r2SCAN meta-GGA gives Zn diffusion along the (21-31) twin boundary in hcp Ru (remark: this method missed its lab check) an E_m of the substitutional Zn–Ru vacancy pair along [-12-1-3] of 1.89 eV, a migration barrier of the pair of substitutional Zn and a vacancy on Ru sites (in the plane, perpendicular to [-12-1-3]) of 1.89 eV, a barrier to zinc migration by an interstitial or interstitialcy mechanism along [-12-1-3] of 1.26 eV and a migration barrier of the Zn interstitial or interstitialcy (in the plane, perpendicular to [-12-1-3]) of 1.81 eV.